According to SevenNet-l3i5+D3(BJ) (machine-learned potential), ScSbS<sub>2</sub>F<sub>2</sub> in Pmn2<sub>1</sub> has a bulk modulus B<sub>0</sub> of 28 GPa.

According to PET-OMat-S (machine-learned potential), MgZn<sub>4</sub>SeTe<sub>4</sub> in R3m has a bulk modulus B<sub>0</sub> of 42 GPa.

According to DFT (PBEsol), HfNbC2 in P-6m2 has a bulk modulus B<sub>0</sub> of 221 GPa.

According to MACE-MPA-0 (machine-learned potential), La4Cu2O in I4/mmm has a bulk modulus B<sub>0</sub> of 55 GPa.

At the DFT (PBEsol) level, BaTa2O6 in P-31m shows a bulk modulus B<sub>0</sub> of 96 GPa.

According to DFT (PBEsol), AgTlSnCl<sub>3</sub>F<sub>3</sub> in P1 has a bulk modulus B<sub>0</sub> of 12 GPa.

At the r²SCAN+rVV10 level, Mo<sub>2</sub>O<sub>2</sub>I<sub>7</sub>Br in P1 (remark: doubtful: this method may have relaxed the cell to another structure than the given one) shows a bulk modulus B<sub>0</sub> of 20 GPa.

At the PET-OMat-S (machine-learned potential) level, LuSc2InN4 in Pmmm shows a bulk modulus B<sub>0</sub> of 182 GPa.

According to PET-OMat-S (machine-learned potential), Mn4Pt4BiSb3 in P-43m has a bulk modulus B<sub>0</sub> of 102 GPa.

At the PBEsol+D4 level, AgBiF<sub>4</sub> in P4/mmm shows a bulk modulus B<sub>0</sub> of 83 GPa.

According to SevenNet-0+D3(BJ) (machine-learned potential), YSc<sub>3</sub>In<sub>2</sub>N<sub>6</sub> in P2/m has a bulk modulus B<sub>0</sub> of 188 GPa.

According to PET-OMat-S (machine-learned potential), Sr2CdBi2 in Cmc21 has a bulk modulus B<sub>0</sub> of 26 GPa.